When CoMn$_2$Si in I-4m2, no. 119 is calculated with r2SCAN, the theoretical density is 7.05 g/cm³, the formation energy with respect to competing phases is 93 meV per atom, the cohesive energy E$_c$ is 4.26 eV/atom and the electronic DOS g(E$_F$) is 0.24 per eV per atom. When Sc$_2$Ba$_3$O$_6$ in I4/mmm, no. 139 is calculated with r2SCAN, the theoretical density is 5.38 g/cm³, the formation energy with respect to competing phases is -11 meV per atom and the cohesive energy E$_c$ is 6.16 eV/atom. We ran r²SCAN+rVV10 on Ni$_2$ZrSrAs$_2$ in P-3m1, no. 164 and found that its theoretical density is 6.74 g/cm³, its formation energy with respect to competing phases is -6 meV per atom, its cohesive energy E$_c$ is 4.94 eV/atom and its electronic DOS g(E$_F$) is 0.34 per eV per atom. When V$_3$LiO$_3$F$_7$ in P1, no. 1 is calculated with r²SCAN+U, the theoretical density is 3.39 g/cm³. When Cu$_6$SrAs$_4$ in I4/mmm, no. 139 is calculated with r2SCAN, the theoretical density is 6.94 g/cm³, the formation energy with respect to competing phases is 21 meV per atom, the cohesive energy E$_c$ is 3.59 eV/atom and the electronic DOS g(E$_F$) is 0.32 per eV per atom. We ran r2SCAN on Zn$_2$Ag$_2$Ca$_3$P$_4$ in P-3m1, no. 164 and found that its theoretical density is 4.40 g/cm³, its formation energy with respect to competing phases is 42 meV per atom and its cohesive energy E$_c$ is 3.41 eV/atom. We ran r2SCAN on AgCo$_2$La$_2$ in Cmmm, no. 65 and found that its theoretical density is 7.36 g/cm³, its formation energy with respect to competing phases is 49 meV per atom, its cohesive energy E$_c$ is 4.12 eV/atom and its electronic DOS g(E$_F$) is 0.54 per eV per atom. We ran r2SCAN on Ca$_2$Sr$_2$Sb$_2$O in I4/mmm, no. 139 and found that its theoretical density is 4.40 g/cm³, its formation energy with respect to competing phases is -60 meV per atom and its cohesive energy E$_c$ is 4.14 eV/atom. We ran r²SCAN+U+rVV10 on ScV2O6 in Cm and found that its theoretical density is 3.49 g/cm³ and its formation energy with respect to competing phases is 78 meV per atom. We ran r2SCAN on GaLi$_3$Cs$_2$O$_4$ in Ibam, no. 72 and found that its theoretical density is 4.70 g/cm³, its formation energy with respect to competing phases is -26 meV per atom and its cohesive energy E$_c$ is 3.95 eV/atom. When RuZnO$_4$ in P2/c, no. 13 (nonmagnetic calculation) is calculated with r2SCAN, the theoretical density is 6.05 g/cm³, the cohesive energy E$_c$ is 4.28 eV/atom and the electronic DOS g(E$_F$) is 0.585 per eV per atom. We ran r2SCAN on BiCaLi in Pnma, no. 62 and found that its theoretical density is 5.45 g/cm³, its formation energy with respect to competing phases is -80 meV per atom and its cohesive energy E$_c$ is 2.95 eV/atom.